First-principles data

With r²SCAN, we obtain for a free-standing 0.72 nm thick (100) film of Cu (Fm-3m) (4 atomic layers) (remark: not checked against measurements) an excess energy over the bulk crystal (0 K) of 0.344 eV/atom and an excess energy per nominal surface area (0 K) of 1.73 J/m². With RPBE on rescaled r2SCAN geometries, we obtain for a free-standing 0.95 nm thick (100) film of Mo (Im-3m) (6 ML thick) (remark: not checked against measurements) an excess energy over the bulk crystal (0 K) of 0.625 eV/atom and an excess energy per nominal surface area (0 K) of 2.98 J/m². Calculations on a free-standing 1.05 nm thick (110) film of Ru-Al compound RuAl (Pm-3m) (5 ML thick) with PBEsol on rescaled r2SCAN geometries (remark: not checked against measurements) yield an excess energy over the bulk crystal (0 K) of 0.398 eV/atom and an excess energy per nominal surface area (0 K) of 2.54 J/m². With RPBE on rescaled r2SCAN geometries, we obtain for a free-standing 1.84 nm diameter [100] nanowire of Rh-Al compound RhAl (Pm-3m) (60-atom Al30Rh30 repeat unit) (remark: not checked against measurements) an excess energy over the bulk crystal (0 K) of 0.352 eV/atom and an excess energy per nominal surface area (0 K) of 1.91 J/m².